| Formula | System | Method | Remark | Result |
|---|---|---|---|---|
| H_i in the interfacial region of Al2O3 on Ge(001) | 0.3 Å into the Ge from interface 2, the lower (001) face of Ge against Al2O3, bonded to 1 O at charge +1, bonded to 1 O at charge -1 | r²SCAN | one site in one model; the H stays a proton, with its electrons on the stack's own atoms; its depth differs with its charge; the same calculation in HSE06 missed its lab check | transition level above valence band of Ge (+1/-1) 0.18 eV |
| H_i in the interfacial region of GeO2 on Ge(001) | 2.5 Å into Ge from interface 2, 1 O bond(s) at q = +1, 1 Ge bond(s) at q = -1 | HISS | one site in one model; a metastable level in HSE06; includes a wider rearrangement of the stack; the same calculation in HSE06 missed its lab check | transition level above valence band of Ge (0/-1) 0.38 eV |